Task: estimate the PBEsol result for a neutral vacancy on the Se sublattice (site 2 of 2) in Cu4La4O4SSe3 in P4mm, tetragonal (32-atom simulation cell, with respect to the elemental phases).
Answer: formation enthalpy 2.73 eV

Task: estimate the PBEsol result for a neutral Ca antisite on the Sn site (13-fold site) in Sn2Au3Ca2 in C2/m, monoclinic (42-atom simulation cell, with respect to the elemental phases).
Answer: formation enthalpy -0.28 eV

Q: What does r2SCAN give for a neutral Ag antisite on the La site (14-fold site) in AgLa6Mg5 in Cmmm, orthorhombic (36-atom simulation cell, with respect to the elemental phases)?
A: The formation enthalpy is 1.08 eV.

Task: estimate the PBEsol result for a neutral La antisite on the In site in In2Ag3La in P63/mmc, hexagonal (36-atom simulation cell, with respect to the elemental phases).
Answer: formation enthalpy 0.65 eV

Q: What does SevenNet-0 (machine-learned potential) give for a neutral vacancy on the Mn sublattice in a sheet of MnMg2I6 (36-atom simulation cell, with respect to the elemental phases)?
A: The formation enthalpy is 1.41 eV.

Task: estimate the r2SCAN result for a neutral As self-interstitial in Al2Ga6N5As3 in P1, triclinic (32-atom simulation cell, with respect to the elemental phases).
Answer: formation enthalpy 3.27 eV

Q: What does r2SCAN give for a neutral vacancy on the Ta sublattice in C14 V2Ta (36-atom simulation cell, Ta-rich chemical potentials)?
A: The formation enthalpy is 6.48 eV.

Task: estimate the r2SCAN result for a neutral vacancy on the S sublattice (next to 2 Mo and 1 V) in MoReV2S8 in Pmm2, orthorhombic (24-atom simulation cell, with respect to the elemental phases) (remark: doubtful: it includes the strain energy of another functional's geometry).
Answer: formation enthalpy 2.64 eV

Task: estimate the PET-OMAD-S (machine-learned potential) result for neutral C in an interstitial position in PdRh2Si2 in P4/mbm, tetragonal (30-atom simulation cell, with respect to the elemental phases).
Answer: formation enthalpy 3.47 eV

Q: What does rVV10 give for a neutral vacancy on the Sn sublattice in SnClBr in Pnma, orthorhombic (24-atom simulation cell, with respect to the elemental phases)?
A: The formation enthalpy is 3.14 eV.

Q: What does PBEsol give for a neutral Co vacancy in SrCoSi in P4/nmm (24-atom cell, from the pure elements)?
A: The formation enthalpy is 1.54 eV.

Task: estimate the r2SCAN result for a neutral Au antisite on the La site in Al4Au3PtLa2 in P-4m2, tetragonal (30-atom simulation cell, with respect to the elemental phases).
Answer: formation enthalpy 3.45 eV